(1 0 0) NNb$_2$Zr surface (P4/nmm), 8.2 Å thick film; DFT (r2SCAN); density of states within about 0.2 eV of the Fermi energy: 0.743 states/eV per atom
TiMo5IrAg (Pmm2), Mg(Ag) center, 1 out of 4; DFT (r2SCAN); energy of substitution: -0.50 eV
PdPt$_5$W$_2$ (C222); MACE-MPA-0 (machine-learned potential); atomic volume: 15.5 Å³ per atom
gallium niobate (I4$_1$md); hybrid DFT (HSE06); E$_f$: -2.37 eV per atom
As$_2$Ga$_3$InN$_2$ (Cmm2); DFT (PBEsol); density of states within about 0.4 eV of the Fermi energy: 0.157 states/eV per atom
(11$\bar{2}$0) PtSrZn surface (P6$_3$/mmc), 6.5 Å thick film; AM05; surface energy: 1.19 J/m2
GeSi$_2$Sn$_3$ (I$\bar{4}$m2), $\mathrm{V_{Ge}}$[0], 30-site supercell, all Δμ = 0 relative to the elemental phases; DFT (r2SCAN); defect formation energy: 2.11 eV
O$_6$TiV$_3$ (R3m), $\mathrm{Co_{V}}$ (site 1 of 3), site fraction 1/9; DFT (PBEsol) (remark: doubtful); energy of substitution: 3.20 eV